Q: What does rev-vdW-DF2 on r2SCAN+rVV10 geometries give for one Cr atom on defect-free freestanding single-layer 1H-MoS₂ (remark: the same calculation in r2SCAN+rVV10 missed its lab check)?
A: The adsorption energy at the most stable site, relative to the isolated atom (positive = bound) is 1.38 eV and the transition-state energy relative to the isolated atom, for passage through the sheet is 0.78 eV.